Computed values

MS-PBEl run on ordered Cd0.25Hg0.75S0.5Te0.5 (R3m), under uniaxial strain of -2% in the [1-100] direction finished: V/N = 30.7 A^3/atom
HSE run on Ni3IrY4 (I4/mmm) finished: density of states within about 0.4 eV of the Fermi energy = 0.492 states/eV per atom
LDA run on ZnCd5S5Se (Cm) finished: average electron effective mass = 0.10 m_e
rev-vdW-DF2 run on H4MnO2F2 (C2/m), keeping the H4CuO2F2 lattice finished: total magnetic moment per atom = 0.56 μB/atom